First-principles data

Q: What does r²SCAN+rVV10 give for stannite ZnCu2SiTe4?
A: The mean linear thermal expansion (100 K) is 5.4 ppm/K, the mean linear thermal expansion (200 K) is 8.3 ppm/K, the mean linear thermal expansion (300 K) is 9.1 ppm/K, the mean linear thermal expansion (400 K) is 9.4 ppm/K, the mean linear thermal expansion (500 K) is 9.5 ppm/K and the mean linear thermal expansion (700 K) is 9.7 ppm/K.

Task: estimate the r²SCAN result for monoclinic Cr4O2SeS (space group Pm, monoclinic) (remark: without LO-TO splitting).
Answer: highest zone-center phonon frequency 541 cm⁻¹

Q: What does r²SCAN give for monoclinic Al4ZnO7 (space group C2/c, monoclinic)?
A: The volume is 11 Å³ per atom.

Task: estimate the r²SCAN result for tetragonal Bi2PtFeHf2 (space group I-42d, tetragonal) (at T = 300 K).
Answer: lattice thermal conductivity within one 100 nm grain (a) 4.2 W/(m K), lattice thermal conductivity within one 100 nm grain (b) 4.2 W/(m K) and lattice thermal conductivity within one 100 nm grain (c) 3.9 W/(m K)

Task: estimate the r²SCAN result for orthorhombic ZnRh2YCa (space group Imm2, orthorhombic) (remark: without LO-TO splitting).
Answer: highest zone-center phonon frequency 229 cm⁻¹

Q: What does r²SCAN+U and HSE06 give for rhombohedral Sn2MnZnO6 (space group R3, rhombohedral)?
A: The largest shear thickness coupling k2 is 1.0 %, the largest clamped film e31f is 0.24 C/m² and the largest harvesting figure is 0.55 GPa.

Q: What does r²SCAN+U and HSE06 give for monoclinic V2ZrO6 (space group Cm, monoclinic)?
A: The highest polar longitudinal frequency is 929 cm-1.

Q: What does r²SCAN + spin-orbit coupling give for holes in Sr2Te3O8 (space group C2/c) (remark: The holes are so heavy that they may hop rather than move in bands, which the calculation assumes)?
A: The Seebeck coefficient at 300 K (doping 1e+18 per cm³) is 770 μV/K, the Seebeck coefficient at 300 K (doping 1e+19 per cm³) is 572 μV/K, the Seebeck coefficient at 300 K (doping 1e+20 per cm³) is 372 μV/K and the Seebeck coefficient at 300 K (doping 1e+21 per cm³) is 165 μV/K.

Task: estimate the r²SCAN result for tetragonal InAu4Ag4 (space group I4/mmm, tetragonal).
Answer: rms displacement along one axis at 0 K (Ag) 0.042 Å, rms displacement along one axis at 0 K (Au) 0.037 Å and rms displacement along one axis at 0 K (In) 0.041 Å

Task: estimate the r²SCAN+rVV10 result for K3InP2 (space group Ibam).
Answer: volume 31 Å³ per atom

Task: estimate the r²SCAN result for tetragonal Ta2ZrN (space group P4/nmm, tetragonal).
Answer: mean on site force constant (Zr) 202 N/m, mean on site force constant (Ta) 213 N/m and mean on site force constant (N) 193 N/m

Task: estimate the HSE06 + spin-orbit coupling result for mobile electrons in triclinic Li3AlMo2O14As2 (space group P-1, triclinic).
Answer: Seebeck coefficient at 600 K (doping 1e+18 per cm³) -764 μV/K, Seebeck coefficient at 600 K (doping 1e+19 per cm³) -565 μV/K, Seebeck coefficient at 600 K (doping 1e+20 per cm³) -367 μV/K and Seebeck coefficient at 600 K (doping 1e+21 per cm³) -171 μV/K

Q: What does r²SCAN give for orthorhombic VTi3C4 (space group Cmmm, orthorhombic)?
A: The zero point swelling is 0.78 % of volume, the volume at 300 K is 9.89 Å³/atom, the density at 300 K is 5.09 g/cm³, the static bulk modulus is 276 GPa, the bulk modulus at 0 K is 269 GPa and the bulk modulus at 300 K is 267 GPa.

Q: What does r²SCAN + spin-orbit coupling give for trigonal Th2N2S (space group P-3m1, trigonal)?
A: The undoped conductivity over relaxation time (900 K) is 0.00027 ×10¹⁸ per Ω m s.

Task: estimate the r²SCAN result for tetragonal Li6Si2O7 (space group P-421m, tetragonal).
Answer: mean phonon frequency (Li) 408 cm-1, mean phonon frequency (Si) 590 cm-1 and mean phonon frequency (O) 480 cm-1

Q: What does HSE06 + spin-orbit coupling give for holes in Rb3NaBe2F8 (space group P-3m1) (remark: The holes are so heavy that they may hop rather than move in bands, which the calculation assumes)?
A: The Seebeck coefficient at 600 K (doping 1e+18 per cm³) is 852 μV/K, the Seebeck coefficient at 600 K (doping 1e+19 per cm³) is 654 μV/K, the Seebeck coefficient at 600 K (doping 1e+20 per cm³) is 456 μV/K and the Seebeck coefficient at 600 K (doping 1e+21 per cm³) is 257 μV/K.

Task: estimate the HSE06 + spin-orbit coupling result for holes in ZrAsO4 (space group Cm).
Answer: highest power factor over relaxation time (300 K) 13 ×10¹⁰ W/(m K² s), highest power factor over relaxation time (600 K) 18 ×10¹⁰ W/(m K² s) and highest power factor over relaxation time (900 K) 17 ×10¹⁰ W/(m K² s)

Q: What does r²SCAN give for L21 InZrAu2?
A: The highest phonon frequency is 177 cm-1, the mean phonon frequency is 95 cm-1, the Debye temperature of the mean phonon frequency is 183 K, the widest phonon gap is 10 cm-1, the zero point energy is 17.7 meV/atom and the isochoric specific heat at 298 K is 0.163 J/(g K).

Q: What does r²SCAN give for YCu8In3 (space group R3m)?
A: The electron phonon coupling lambda is 0.17, the three lowest branches share of lambda is 21 %, the superconducting temperature is 0.00 K, the superconducting temperature anisotropic is 0.00 K, the Sommerfeld coefficient with phonon enhancement is 6.1 mJ/(K² mol of formula units) and the states of both spins at Fermi level is 0.18 per eV per atom.

Q: What does r²SCAN give for monoclinic SnLi2Se3 (space group Cc, monoclinic) (remark: signs depend on the cell's orientation)?
A: The second-harmonic coefficient (d33) is 29.2 pm/V, the second-harmonic coefficient (d11) is 8.43 pm/V, the second-harmonic coefficient (d13) is 7.14 pm/V, the second-harmonic coefficient (d32) is -6.73 pm/V, the second-harmonic coefficient (d31) is -4.77 pm/V and the second-harmonic coefficient (d12) is -2.72 pm/V.

Q: What does r²SCAN+U give for orthorhombic TaCoSr4O8 (space group Cmmm, orthorhombic)?
A: The mean phonon frequency (Sr) is 144 cm-1, the mean phonon frequency (Co) is 331 cm-1, the mean phonon frequency (Ta) is 194 cm-1 and the mean phonon frequency (O) is 413 cm-1.

Q: What does r²SCAN give for In3AlSb4 (space group P-43m)?
A: The band gap's slope at 300 K (by thermal expansion) is -0.11 meV/K, the band gap's zero point shift (by thermal expansion) is -21 meV and the band gap's shift at 300 K (by thermal expansion) is -39 meV.

Task: estimate the r²SCAN result for hexagonal GaFeNd3S7 (space group P63, hexagonal) (at T = 300 K).
Answer: lattice thermal conductivity 0.85 W/(m K), isotopically pure lattice thermal conductivity 0.86 W/(m K), lattice thermal conductivity in 100 nm grains 0.72 W/(m K), lattice thermal diffusivity 0.49 mm²/s, isochoric heat capacity 1.73 MJ/(m³ K) and heat capacity weighted anharmonic linewidth percent of frequency 6.0

Q: What does r²SCAN give for monoclinic ZrHf2Mg3N6 (space group C2/m, monoclinic)?
A: The mean longitudinal polar phonon is 79 meV.

Task: estimate the r²SCAN result for Ba3GeO5 (space group P-43m) (remark: signs depend on the cell's orientation).
Answer: ions' part of the Pockels coefficient (r41) -3.49 pm/V

Task: estimate the r²SCAN result for CoCrS3 (space group P21/m) (at 300 K).
Answer: lattice thermal conductivity (a) 9.5 W/(m K), lattice thermal conductivity (b) 19 W/(m K) and lattice thermal conductivity (c) 6.7 W/(m K)

Task: estimate the r²SCAN + spin-orbit coupling result for mobile electrons in monoclinic Cr2ScRbO8 (space group C2/m, monoclinic).
Answer: highest power factor over relaxation time (300 K) 6.5 ×10¹⁰ W/(m K² s), highest power factor over relaxation time (600 K) 17 ×10¹⁰ W/(m K² s) and highest power factor over relaxation time (900 K) 22 ×10¹⁰ W/(m K² s)

Task: estimate the r²SCAN result for gamma-Si3N4 (space group Fd-3m).
Answer: isochoric specific heat at 298 K 0.649 J/(g K)

Task: estimate the r²SCAN result for LiH2C5O4 (space group P-1).
Answer: rms displacement along one axis at 0 K (Li) 0.084 Å, rms displacement along one axis at 0 K (H) 0.126 Å, rms displacement along one axis at 0 K (C) 0.059 Å and rms displacement along one axis at 0 K (O) 0.072 Å

Q: What does r²SCAN+rVV10 give for 1T-ZrS2?
A: The energy above hull is 0.0 meV/atom, the cohesive energy is 5.84 eV/atom and the density is 3.76 g/cm³.
Experiment gives it a cohesive energy of 5.98 eV per atom (heats of formation) and a density of 3.87 g/cm³ (hexagonal).

Task: estimate the r²SCAN + spin-orbit coupling result for YBi2O4Cl (space group P4/mmm).
Answer: undoped Seebeck coefficient with scattering by density of states (900 K) -931 μV/K

Task: estimate the r²SCAN result for tetragonal Al4Fe3Mn (space group P4/mmm, tetragonal).
Answer: percent change of axes for 1 percent of volume (a) 0.31 and percent change of axes for 1 percent of volume (c) 0.38